Formula & Symmetry & Functional & Result \\
\hline
CaHfBi2 & #166 & r²SCAN+rVV10 & free-carrier plasma frequency 2.47 eV; √⟨v_F²⟩ 6.07 ×10⁵ m/s; ρ·λ 50.7 ×10⁻¹⁶ Ω m²; ωp,min 1.98 eV; ħω_p (max) 2.68 eV; ρλ along the most favorable axis 43.7 ×10⁻¹⁶ Ω m² \\
Sr2CoCuN & P4/mmm & r2SCAN meta-GGA & free-carrier plasma frequency 3.20 eV; √⟨v_F²⟩ 4.22 ×10⁵ m/s; ρ·λ 21.2 ×10⁻¹⁶ Ω m²; ωp,min 3.10 eV; ħω_p (max) 3.24 eV; ρλ along the most favorable axis 19.5 ×10⁻¹⁶ Ω m² \\
SrMg2Au2Ge2 & R-3m & r2SCAN meta-GGA & free-carrier plasma frequency 4.80 eV; √⟨v_F²⟩ 8.21 ×10⁵ m/s; ρ·λ 18.2 ×10⁻¹⁶ Ω m²; ωp,min 3.48 eV; ħω_p (max) 5.35 eV; ρλ along the most favorable axis 14.8 ×10⁻¹⁶ Ω m² \\
PdGa3 & Pnma & r2SCAN meta-GGA & free-carrier plasma frequency 5.60 eV; √⟨v_F²⟩ 8.23 ×10⁵ m/s; ρ·λ 13.8 ×10⁻¹⁶ Ω m²; ωp,min 5.39 eV; ħω_p (max) 5.83 eV; ρλ along the most favorable axis 13.2 ×10⁻¹⁶ Ω m² \\
Cr4Al3 & #139 & r2SCAN meta-GGA & free-carrier plasma frequency 2.21 eV; √⟨v_F²⟩ 2.99 ×10⁵ m/s; ρ·λ 32.0 ×10⁻¹⁶ Ω m²; ωp,min 1.61 eV; ħω_p (max) 2.46 eV; ρλ along the most favorable axis 24.6 ×10⁻¹⁶ Ω m² \\
Zr11Ni4Zn9 & #65 & r2SCAN meta-GGA & free-carrier plasma frequency 2.14 eV; √⟨v_F²⟩ 2.21 ×10⁵ m/s; ρ·λ 26.4 ×10⁻¹⁶ Ω m²; ωp,min 1.33 eV; ħω_p (max) 3.07 eV; ρλ along the most favorable axis 14.0 ×10⁻¹⁶ Ω m² \\
NaMnUSe4 & Imma & r²SCAN+rVV10 & free-carrier plasma frequency 1.18 eV; √⟨v_F²⟩ 1.84 ×10⁵ m/s; ρ·λ 72.4 ×10⁻¹⁶ Ω m²; ωp,min 0.63 eV; ħω_p (max) 1.42 eV; ρλ along the most favorable axis 40.4 ×10⁻¹⁶ Ω m² \\
Fe3Al2Si4 & #63 & r2SCAN meta-GGA & free-carrier plasma frequency 3.25 eV; √⟨v_F²⟩ 5.53 ×10⁵ m/s; ρ·λ 26.5 ×10⁻¹⁶ Ω m²; ωp,min 1.04 eV; ħω_p (max) 5.43 eV; ρλ along the most favorable axis 9.65 ×10⁻¹⁶ Ω m² \\
YPaS3 & #62 & r2SCAN meta-GGA & free-carrier plasma frequency 0.73 eV; √⟨v_F²⟩ 1.12 ×10⁵ m/s; ρ·λ 123 ×10⁻¹⁶ Ω m²; ωp,min 0.58 eV; ħω_p (max) 0.80 eV; ρλ along the most favorable axis 100 ×10⁻¹⁶ Ω m² \\
Zr5Co2Pt & #140 & r2SCAN meta-GGA & free-carrier plasma frequency 2.49 eV; √⟨v_F²⟩ 2.03 ×10⁵ m/s; ρ·λ 17.8 ×10⁻¹⁶ Ω m²; ωp,min 1.91 eV; ħω_p (max) 2.74 eV; ρλ along the most favorable axis 15.2 ×10⁻¹⁶ Ω m² \\
Sr2PdSi2 & #12 & r2SCAN meta-GGA & free-carrier plasma frequency 2.62 eV; √⟨v_F²⟩ 3.38 ×10⁵ m/s; ρ·λ 27.1 ×10⁻¹⁶ Ω m²; ωp,min 1.05 eV; ħω_p (max) 3.26 eV; ρλ along the most favorable axis 19.4 ×10⁻¹⁶ Ω m² \\
Zr6ZnC4 & #63 & r2SCAN meta-GGA & free-carrier plasma frequency 2.53 eV; √⟨v_F²⟩ 3.01 ×10⁵ m/s; ρ·λ 25.8 ×10⁻¹⁶ Ω m²; ωp,min 1.81 eV; ħω_p (max) 3.17 eV; ρλ along the most favorable axis 17.8 ×10⁻¹⁶ Ω m² \\
LaZnSi & #47 & r2SCAN meta-GGA & free-carrier plasma frequency 3.12 eV; √⟨v_F²⟩ 3.82 ×10⁵ m/s; ρ·λ 20.7 ×10⁻¹⁶ Ω m²; ωp,min 2.85 eV; ħω_p (max) 3.31 eV; ρλ along the most favorable axis 18.8 ×10⁻¹⁶ Ω m² \\
La2FeAl3 & P63/mmc & r2SCAN meta-GGA & free-carrier plasma frequency 2.17 eV; √⟨v_F²⟩ 2.37 ×10⁵ m/s; ρ·λ 28.0 ×10⁻¹⁶ Ω m² \\
Fe2Pt6Au & #12 & r2SCAN meta-GGA & free-carrier plasma frequency 4.06 eV; √⟨v_F²⟩ 3.72 ×10⁵ m/s; ρ·λ 13.9 ×10⁻¹⁶ Ω m²; ωp,min 3.83 eV; ħω_p (max) 4.43 eV; ρλ along the most favorable axis 12.7 ×10⁻¹⁶ Ω m² \\
Ti3NiPt2 & Cmmm & r2SCAN meta-GGA & free-carrier plasma frequency 4.53 eV; √⟨v_F²⟩ 4.15 ×10⁵ m/s; ρ·λ 10.6 ×10⁻¹⁶ Ω m²; ωp,min 3.91 eV; ħω_p (max) 5.37 eV; ρλ along the most favorable axis 8.06 ×10⁻¹⁶ Ω m² \\
Na2ZnGe & #63 & r2SCAN meta-GGA & free-carrier plasma frequency 0.73 eV; √⟨v_F²⟩ 2.81 ×10⁵ m/s; ρ·λ 273 ×10⁻¹⁶ Ω m²; ωp,min 0.43 eV; ħω_p (max) 0.94 eV; ρλ along the most favorable axis 172 ×10⁻¹⁶ Ω m² \\
NbNi6Ga & #123 & r2SCAN meta-GGA & free-carrier plasma frequency 2.33 eV; √⟨v_F²⟩ 3.64 ×10⁵ m/s; ρ·λ 36.2 ×10⁻¹⁶ Ω m²; ωp,min 2.19 eV; ħω_p (max) 2.39 eV; ρλ along the most favorable axis 34.4 ×10⁻¹⁶ Ω m² \\
Y3Ir2Ge4 & C2/m & r2SCAN meta-GGA & free-carrier plasma frequency 2.72 eV; √⟨v_F²⟩ 4.78 ×10⁵ m/s; ρ·λ 32.7 ×10⁻¹⁶ Ω m²; ωp,min 2.04 eV; ħω_p (max) 3.18 eV; ρλ along the most favorable axis 24.2 ×10⁻¹⁶ Ω m² \\
Ti4CuZn & #123 & r2SCAN meta-GGA & free-carrier plasma frequency 3.00 eV; √⟨v_F²⟩ 2.77 ×10⁵ m/s; ρ·λ 16.2 ×10⁻¹⁶ Ω m²; ωp,min 2.53 eV; ħω_p (max) 3.21 eV; ρλ along the most favorable axis 14.2 ×10⁻¹⁶ Ω m² \\
palladium diarsenide (PdAs2) & #58 & r2SCAN meta-GGA & free-carrier plasma frequency 3.46 eV; √⟨v_F²⟩ 5.85 ×10⁵ m/s; ρ·λ 25.9 ×10⁻¹⁶ Ω m²; ωp,min 3.11 eV; ħω_p (max) 3.68 eV; ρλ along the most favorable axis 23.1 ×10⁻¹⁶ Ω m² \\
YNi4Ge2 & P42/mnm & r2SCAN meta-GGA & free-carrier plasma frequency 3.34 eV; √⟨v_F²⟩ 2.68 ×10⁵ m/s; ρ·λ 13.2 ×10⁻¹⁶ Ω m²; ωp,min 2.91 eV; ħω_p (max) 4.06 eV; ρλ along the most favorable axis 10.1 ×10⁻¹⁶ Ω m² \\
Zr5Al2Te2 & #64 & r2SCAN meta-GGA & free-carrier plasma frequency 1.69 eV; √⟨v_F²⟩ 2.41 ×10⁵ m/s; ρ·λ 45.7 ×10⁻¹⁶ Ω m²; ωp,min 1.47 eV; ħω_p (max) 1.99 eV; ρλ along the most favorable axis 33.8 ×10⁻¹⁶ Ω m² \\
ordered V3In0.25Al0.75 & #47 & r2SCAN meta-GGA & free-carrier plasma frequency 1.81 eV; √⟨v_F²⟩ 1.50 ×10⁵ m/s; ρ·λ 24.6 ×10⁻¹⁶ Ω m²; ωp,min 1.78 eV; ħω_p (max) 1.86 eV; ρλ along the most favorable axis 23.7 ×10⁻¹⁶ Ω m² \\
Sr2Rh3AuSn4 & P-4m2 & r2SCAN meta-GGA & free-carrier plasma frequency 4.18 eV; √⟨v_F²⟩ 5.16 ×10⁵ m/s; ρ·λ 15.1 ×10⁻¹⁶ Ω m²; ωp,min 2.70 eV; ħω_p (max) 4.75 eV; ρλ along the most favorable axis 11.7 ×10⁻¹⁶ Ω m² \\
Ta3Ru5 & #65 & r2SCAN meta-GGA & free-carrier plasma frequency 4.42 eV; √⟨v_F²⟩ 4.48 ×10⁵ m/s; ρ·λ 12.2 ×10⁻¹⁶ Ω m²; ωp,min 3.85 eV; ħω_p (max) 4.90 eV; ρλ along the most favorable axis 9.91 ×10⁻¹⁶ Ω m² \\
ScPt4 & #74 & r2SCAN meta-GGA & free-carrier plasma frequency 4.26 eV; √⟨v_F²⟩ 4.23 ×10⁵ m/s; ρ·λ 12.9 ×10⁻¹⁶ Ω m²; ωp,min 2.98 eV; ħω_p (max) 5.35 eV; ρλ along the most favorable axis 9.40 ×10⁻¹⁶ Ω m² \\
Y3CuAg & Cmcm & r2SCAN meta-GGA & free-carrier plasma frequency 2.99 eV; √⟨v_F²⟩ 3.72 ×10⁵ m/s; ρ·λ 22.5 ×10⁻¹⁶ Ω m²; ωp,min 1.14 eV; ħω_p (max) 3.58 eV; ρλ along the most favorable axis 16.0 ×10⁻¹⁶ Ω m² \\
Mn2Cu3Sb4 & P63/mmc & r2SCAN meta-GGA & free-carrier plasma frequency 3.96 eV; √⟨v_F²⟩ 6.52 ×10⁵ m/s; ρ·λ 21.9 ×10⁻¹⁶ Ω m²; ωp,min 3.82 eV; ħω_p (max) 4.24 eV; ρλ along the most favorable axis 18.3 ×10⁻¹⁶ Ω m² \\
Cs3ThNp2Se6 & #12 & r²SCAN+rVV10 & free-carrier plasma frequency 1.86 eV; √⟨v_F²⟩ 3.71 ×10⁵ m/s; ρ·λ 54.7 ×10⁻¹⁶ Ω m²; ωp,min 1.26 eV; ħω_p (max) 2.12 eV; ρλ along the most favorable axis 43.4 ×10⁻¹⁶ Ω m² \\
Ti5WIr4 & #123 & r2SCAN meta-GGA & free-carrier plasma frequency 4.43 eV; √⟨v_F²⟩ 3.69 ×10⁵ m/s; ρ·λ 9.77 ×10⁻¹⁶ Ω m²; ωp,min 2.09 eV; ħω_p (max) 5.22 eV; ρλ along the most favorable axis 7.06 ×10⁻¹⁶ Ω m² \\
Hf4CoRu3 & Pmmm & r2SCAN meta-GGA & free-carrier plasma frequency 4.25 eV; √⟨v_F²⟩ 5.67 ×10⁵ m/s; ρ·λ 16.5 ×10⁻¹⁶ Ω m²; ωp,min 3.98 eV; ħω_p (max) 4.43 eV; ρλ along the most favorable axis 14.8 ×10⁻¹⁶ Ω m² \\